compound	case	functional	remark	shortest bond length Ta-N [Å]	longest bond length Ta-N [Å]	bond length Ta-S (to the adsorbate) [Å]
clean (100) facet of the cubic polymorph of TaN (distorted structure)	surface Ta atom (bonded to 5 N, and to S of the adsorbate; 0.6 Å below the adsorbate-free surface's top heavy atom) beside reacted SF6 (split into F2S (on Ta) and 4 × F (on Ta)), coverage 0.65 × 10¹⁴ cm⁻²	r²SCAN+rVV10	the thin slab distorts; the surface is metastable, as it has a lower form; other products may be lower	2.20	2.33	2.57